Simulation summary

FrAm2Ta3O10 (francium americium tantalum oxide) (No. 123) was studied in r²SCAN, where its electric field gradient Vzz at Fr equals 4.57 ×10²¹ V/m² and its EFG asymmetry (Fr) equals 0.00.
LaNi4B4 (lanthanum nickel boride) (No. 86) was studied in r²SCAN, where its modulus of elasticity in shear equals 79.1 GPa, its tensile modulus equals 209 GPa, its Poisson's ratio equals 0.32, its density ρ equals 7.05 g/cm³, its bulk modulus of elasticity equals 192 GPa and its universal anisotropy equals 0.31.
Within r²SCAN, intermetallic CaPt (No. 194) is found to have a ħω_p (intraband, unscreened) of 4.60 eV, an unscreened plasma energy (minimum over polarisation directions) of 3.01 eV, a lowest plasmon energy ħω_pl of 8.35 eV, an opaque-surface solar absorptance α_sol of 54 %, a visible transmittance T_vis at a film thickness of 10 nm of 62 % and a spectral width of the hyperbolic regime of 0.03 eV.
intermetallic LaNi2Rh3 (No. 191) was studied in r²SCAN, where its magnitude of the Ni quadrupole coupling constant equals 4.78 MHz, its highest nuclear quadrupole resonance frequency of nickel equals 2.39 MHz, its electric field gradient Vzz at Rh equals -3.86 ×10²¹ V/m² and its EFG asymmetry (Rh) equals 0.21.